First-principles data

HfPd9In2 in P4/mmm by DFT-r2SCAN -> imaginary dielectric function ε2 (interband only) at 3 eV 12, imaginary dielectric function ε2 (interband only) at 5 eV 7.3